DFT results

[r2SCAN+rVV10] Cu3(PO4)2 [P-1]: bulk modulus = 91 GPa
[r²SCAN] Ti3Cr3Ge2Si [P-62m], (11-20) surface: surface energy = 2.16 J/m²
[r2SCAN+rVV10] AlO(NO3) [Pcca]: net moment = 0.00 μB per atom
[r²SCAN] SrCaAu2As2 [Pmma]: energy of formation = -1.02 eV per atom
[r²SCAN] ZrTiMn4 [R3m], (10-11) surface plane: surface energy = 1.92 J/m²
[PBEsol+DMFT at 600 K, paramagnetic] Ti4CN3 [R-3m]: mass enhancement by DMFT = 1.17, electronic heat capacity coefficient γ by DMFT, per formula unit = 8.4 mJ/(mol K²), instantaneous local moment by DMFT = 1.46 μB, lasting local moment by DMFT = 0.07 μB, paramagnet's gap by DMFT = 0.0 eV
[r²SCAN] Ba3RuO5 [P4/mmm]: volume = 16.7 Å³ per atom
[r2SCAN+rVV10] Cu(OH)Br [I4/mmm]: volume = 12.5 Å³ per atom